| crystal | case | functional | remark | result |
|---|---|---|---|---|
| In(101) in contact with MnP-type IrSi(011) | - | r2SCAN+rVV10 | - | work of separation 1.94 J/m²; work of adhesion (at most twice the metal's surface energy) 1.03 J/m²; contact angle 0 degrees; spacing 2.08 Å |
| Bi contact to CdS(000-1) | - | r2SCAN with HSE06 band edges | this method failed a lab check: a barrier's change between two contacts on one III–V crystal; this method failed a lab check: a barrier's change between two nitrides or other such compounds on Si or Ge | electron barrier 0.84 eV; hole barrier 1.33 eV |
| TaN(10-11) [P-6m2]/In6S7(001) [P21/m] | - | r2SCAN+rVV10 | - | shortest distance across 2.40 Å; interface dipole -0.84 eV |
| Pt3Au on amorphous SiO2 | - | DFT (r2SCAN) | a learned potential made the glass | effective work function 5.114 eV; work function of the parted electrode 5.410 eV; unrelaxed work of separation 0.333 J/m² |
| Zr5Si3(10-10) [P63/mcm]/PrScO3(100) [Pnma] | - | r2SCAN+rVV10 | - | shortest distance across 2.03 Å; interface dipole 0.57 eV |
| P-6m2 WC(10-10) on F-43m HoNiSb(100) | - | r2SCAN+rVV10 | this method failed a lab check: work of separation | work of separation 3.03 J/m² |
| NdPt2(100) [Fd-3m]/Ba3P4(110) [Fdd2] | - | r2SCAN+rVV10 | this method failed a lab check: work of separation | work of separation 1.60 J/m² |
| Be0.7Ga0.3O1.15 deposited on GaN | - | dielectric-dependent PBE0 | a learned potential made the glass | computed insulator gap 6.481 eV |
| Pnma MgB4(100) on P42/mnm GeO2(100) | - | r2SCAN+rVV10 with HSE06 band edges | - | valence offset (film less substrate) 4.83 eV; conduction offset (film less substrate) 1.75 eV |
| Te(10-10) [P3121] grown on PbO(100) [Pbcm] | - | r2SCAN+rVV10 with HSE06 band edges | - | valence offset (film less substrate) 0.89 eV; conduction offset (film less substrate) -1.60 eV |
| Cr(110) on MgO(110) (rock salt structure) | - | r2SCAN+rVV10 | - | spacing 1.99 Å |
| RhGe contact to AlGaAs2(110) | - | DFT (r2SCAN) | - | interface energy 0.87 J/m² |
| Mg(OH)2(0001) [P-3m1]/Co(0001) [P63/mmc] | - | r2SCAN+rVV10 | this method missed its lab check | static permittivity of the film along the normal 4.05 |
| P-4m2 Ga2AsP(001) [zincblende (100)] on F-43m ZnS(100), fit 2 | - | r2SCAN+rVV10 with dielectric-dependent hybrid r2SCAN band edges | not checked against measurements | valence offset (film less substrate) 1.33 eV; conduction offset (film less substrate) -0.79 eV |
| ZrS2 on ZrSSe | - | r2SCAN+rVV10 with HSE06 band edges | - | electron barrier from the lower sheet into the upper -0.051 eV |
| Au(001) on Al-ended Nb2AlC(0001) (211 MAX structure) | - | r2SCAN+rVV10 | this method failed its lab check | work of separation 3.49 J/m²; work of adhesion (at most twice the metal's surface energy) 2.79 J/m²; contact angle 0 degrees |
| Bi(01-12) [R-3m]/Co2Si(001) [Pnma] | - | r2SCAN+rVV10 | - | work of separation 1.89 J/m²; shortest distance across 2.53 Å; contact potential -0.71 eV |
| In0.125Ga0.875As0.5625P0.4375/In0.375Al0.625P on GaAs(001) | - | HSE06 with spin–orbit coupling | - | electron barrier from the first layer into the second -0.055 eV; hole barrier from the first layer into the second 0.636 eV; computed first layer's gap 1.559 eV; computed second layer's gap 2.141 eV |
| NbP(103) [I41md]/YOF(0001) [R-3m] | - | r2SCAN+rVV10 | this method failed a lab check: work of separation | work of separation 0.49 J/m² |
| MoTa/HfSiO4 interface | - | DFT (r2SCAN) | a learned potential made the glass | work function of the parted electrode 3.881 eV; unrelaxed work of separation 2.138 J/m² |
| ScCu2Ga contact to Si(100) | - | r2SCAN with HSE06 band edges | this method failed its lab check | electron barrier 0.10 eV; hole barrier 1.01 eV |
| B substituting for Al or Ga at the Al0.5Ga0.5As/GaAs(001) interface | incorporated dose: 1.56x10^14 at/cm2 | DFT (r2SCAN) | - | segregation energy (from the interior of GaAs) 0.00 eV; segregation energy (from the interior of Al0.5Ga0.5As) -0.06 eV; partition energy (inside Al0.5Ga0.5As less inside GaAs) 0.05 eV; shift of the band offsets (Al0.5Ga0.5As less GaAs) 0.00 eV |
| Zn2V2O7(021) [C2/m] grown on CuCl(110) [F-43m] | - | r2SCAN+rVV10 with HSE06 band edges | - | valence offset (film less substrate) -2.13 eV; conduction offset (film less substrate) -1.05 eV |
| α-FeSi2 contact to CdS(0001) | - | DFT (r2SCAN) | - | interface energy 1.46 J/m² |